Computed values

GGA-PBE predicts that rhombohedral InFe₃O₆ [R3, #146] has a directionally averaged hole effective mass (harmonic mean) of 2.039 m_0 and a max. atomic spin moment ms of 3.820 Bohr magnetons.
PET-OMat-S (machine-learned potential) predicts that fcc Ru has a Debye temperature derived from elastic moduli of 508.6 K. When Ru (P63/mmc) is measured, the Debye temperature is 600 K (0 K).